Within r2SCAN ΔSCF on HSE06 geometries, a Si atom (bonded to 1 O at 1.74 Å, 1 Si at 2.33 Å and 1 Ge at 2.44 Å; 3.1 Å from the defect's centre; 0.8 Å into the amorphous SiO2 from the interface) at an O vacancy with added F (charge -1; 3.8 Å into the amorphous SiO2 from the interface) in a stack of SiO₂ on (001)-oriented Si₀.₇₅Ge₀.₂₅ strained to match the silicon lattice (remark: atoms' shifts narrowly missed their lab check; one small model of the interface; the alloy is an ordered stand-in; the frozen core made Si's shifts 12% too large in test molecules) is found to have a Si 2p BE shift vs. the same atom without the defect of -2.43 eV.
Within r2SCAN+rVV10//rev-vdW-DF2, the loss of one H atom from adsorbed SiHCl₂ to the W(110) surface, leaving SiCl₂* and H* (remark: the same calculation in rev-vdW-DF2 missed its lab check; further bonds break past the saddle) is found to have a barrier height from the adsorbed reactant to the transition state of 0.12 eV.
Ti diffusion via vacancies in Al₃Sc (#221) (Al-site substitutional–vacancy pair, vacancy also on the Al site) was studied in r2SCAN meta-GGA (remark: not checked against measurements; an upper bound; activation energies built on it missed their lab check), where its migration barrier in all three dimensions equals 1.23 eV and its highest saddle-point energy for solute jumps, relative to the most stable solute–vacancy pair equals 0.98 eV.
Ge on Al's site in alpha-Al2O3 (R-3c) (charge 0, spin 1/2, about C3 symmetry, nucleus: Ge with 6 O at 1.97 to 2.12 Å, part of the defect and with the most spin) was studied in PBEsol on HSE06 geometries (remark: this charge is never the stable one; the isotropic part lacks core polarization), where its isotropic component of the germanium-73 hyperfine tensor equals -1468 MHz and its ⁷³Ge anisotropic hf coupling A_aniso (A∥ = A_iso + 2A_aniso) equals -0.30 MHz.
an added nitrogen atom in amorphous Ru₅₀Ta₅₀ (in one cell, at the highest saddle of the easiest endless path, with nearby atoms Ta 1.97, Ta 2.00, Ta 2.04, Ru 2.19 Å away, without zero-point energy) was studied in PBEsol on rescaled r2SCAN geometries (remark: not checked against measurements; for H in metallic glasses such barriers are mostly above the measured ones; a learned potential made the glass), where its activation energy Qp for permeation from gaseous N₂ on a per-atom basis equals -0.43 eV and its activation energy for diffusion equals 1.64 eV.
Within RPBE ΔSCF on r2SCAN+rVV10 geometries, a surface Ru atom (bonded to 9 Ru, and to Cl of the adsorbate; 1.2 Å below the adsorbate-free surface's top heavy atom; one of 3 alike) beside reacted SiMe2Cl2 (split into C2H6ClSi (on O and Ru) and Cl (on Ru)) on Ru(0001), with a quarter layer of O in hcp hollows (2×2) (coverage 0.99 per nm²) (remark: its lab check passed, but had no case like this; other products may be lower) is found to have an EB(Ru 3d5/2) (EF = 0, calibrated to one experimental line) of 279.67 eV and a XPS chemical shift of Ru 3d5/2 from the substrate component of -0.33 eV.
the aqueous cleavage of the B-N bond of B(OH)2-NHB(NH2)2 (a cluster model of boron nitride) by acid hydrolysis with H3O⁺ (associative attack at 1 molar etchant, with 3 more water molecules included explicitly) was studied in DLPNO-CCSD(T)/CBS//B3LYP-D4 plus ωB97M-V/SMD solvation (remark: this method missed its lab check; in ωB97M-V/SMD it lies below a neighboring minimum, so is no barrier from that side), where its Gibbs energy ΔG of the B–N bond-breaking transition state TS3 at 25 °C referenced to infinitely separated reactants equals 16.4 kJ/mol.
Cu_3 on ML 1T-SnS₂ (lowest-energy isomer identified, without surface reaction) was studied in DFT (PBEsol) (remark: the same calculation in r2SCAN+rVV10 missed its lab check; a much lower form may have been missed; rests on an intact structure that is metastable against reacting with the surface), where its Eb/n relative to isolated adatoms (positive = attractive) equals -0.56 eV, its energy cost of splitting off one atom as an isolated adatom equals -1.30 eV, its E_f/atom, referenced to the bulk metal equals 1.28 eV and its Eb = (E_slab + n E_atom − E_cluster/slab)/n equals 2.80 eV.
gaseous MoCp2Br (name: bromobis(cyclopentadienyl)molybdenum) was studied in B2GP-PLYP-D3(BJ)//ωB97X-D3(BJ) (remark: not checked against measurements), where its vertical IP equals 6.32 eV, its E(neutral) − E(anion) with both at the neutral equilibrium geometry equals 0.91 eV, its EA_adiab equals 1.27 eV and its anion VDE equals 1.54 eV.
Within scalar-relativistic CCSD(T), an isolated system of one neutral zinc atom and one neutral ruthenium atom (pair energy minus the sum of the isolated-atom energies, lowest state found) (remark: not checked against measurements) is found to have an interatomic potential at 0.3 Å of 8359.9 eV, an interatomic potential at 0.35 Å of 5618.6 eV, an interatomic potential at 0.4 Å of 3888.5 eV, an interatomic potential at 0.45 Å of 2789.2 eV, an interatomic potential at 0.5 Å of 2049.3 eV and an interatomic potential at 0.6 Å of 1069.8 eV.
The removal of one surface atom as MoO3(g) on monolayer MoS2, after replacing 2.9 S per nm² by 2 O each (1.40 nm² cell) was studied in r2SCAN+rVV10 (remark: not checked against measurements; a rebuilt layer, which a real surface needn't reach; an upper bound; this coverage is unstable against its neighbours, or a lower structure was missed), where its minimum removal energy over the sites sampled, any ligands coming from the surface equals 5.35 eV.
Within r2SCAN+rVV10, interstitial O in cristobalite-like GeSe2 (I-42d) (remark: the guest may have taken a host atom's site) is found to have an O–Ge nearest-neighbour bond length for charge 0 of 1.82 Å.
Within r2SCAN with half a core hole, an O atom (neighbours Ga at 1.85 Å (which has 4 O), In at 2.14 Å (4 O), Zn at 2.14 Å (4 O), Zn at 2.16 Å (5 O); 2.4 Å from the defect) at an O vacancy (charge +2; the missing O was bonded to 1 In, 1 Ga and 2 Zn; nearest metals In at 2.4 Å, Zn at 2.5 Å, Zn at 2.8 Å, Ga at 3.0 Å and Ga at 3.3 Å) in amorphous In-Ga-Zn oxide (In:Ga:Zn = 1:3:2) (1 eV broadening, energy scale calibrated to ZnO's measured peak) (remark: such values missed their lab check; a learned potential made the glass) is found to have an O K-edge onset energy (σ = 0.25 Mb) of 532.15 eV, an O K-edge XAS intensity-weighted average energy (IWAE, 528–548 eV) of 538.62 eV, a position of the 1st of 4 absorption peaks at the O K edge of 534.4 eV, an energy of the 2nd of 4 peaks in the O K-edge XANES of 536.5 eV, an energy position of peak 3 of 4 in the O K-edge absorption spectrum of 543.3 eV and an energy position of peak 4 of 4 in the O K-edge X-ray absorption near-edge structure of 546.5 eV.
Within r2SCAN meta-GGA, an O atom (bonded to 1 In, 1 Ga and 2 Zn; 3.01 Å from the defect) at an O vacancy holding one H (charge -1; as H on metal; the missing O was bonded to 2 In and 2 Zn; nearest metals In at 1.3 Å, In at 1.7 Å, In at 2.8 Å, Zn at 3.8 Å and Ga at 3.8 Å) in a-InGaZnO (In:Ga:Zn = 3:1:2) (remark: such values missed their lab check; a learned potential made the glass; metals trap two of the electrons, and in HSE06 such forms are almost never as stable as charge +1) is found to have a ¹⁷O C_Q of -2.72 MHz and an electric field gradient asymmetry parameter of 0.45.
CH₂CN(a) → CHCN(a) + H(a) on the Si-terminated (111) face of NiSi₂ was studied in rev-vdW-DF2 (remark: this method missed its lab check), where its barrier height from the adsorbed reactant to the transition state equals 1.22 eV.
Within CCSD(T)-corrected RPA+rSE//r2SCAN+rVV10, H₂S adsorbed on the α-quartz SiO₂(0001) surface bearing 9.7 F atoms per nm² (molecular adsorbate, areal density 0.70 nm⁻²) (remark: not checked against measurements) is found to have a ΔE_ads (negative means binding) of -0.18 eV.